Computed values

At the BEEF-vdW on rev-vdW-DF2 geometries level, an ordered monolayer of the amine C18H39N (R-NH2 → RNH2*, R = octadecyl) on bare Cu(100) (5.26 molecules per nm², 2 per cell) (remark: not checked against measurements; not every molecule is bonded to the surface) shows a reaction energy per molecule relative to the uncoated surface and gas-phase molecules (negative = favorable) of -1.48 eV.
At the BEEF-vdW on rev-vdW-DF2 geometries level, an ordered monolayer of the sulfonic acid C8H18O3S (R-SO3H → RSO3* + H*, R = octyl, H* on a surface anion) on bare monoclinic HfO$_{2}$(001) substrate (grafting density 2.53 molecules/nm², 2 per simulation cell) (remark: not checked against measurements; includes a rearrangement of the surface) shows a reaction energy per molecule relative to the uncoated surface and gas-phase molecules (negative = favorable) of -2.95 eV.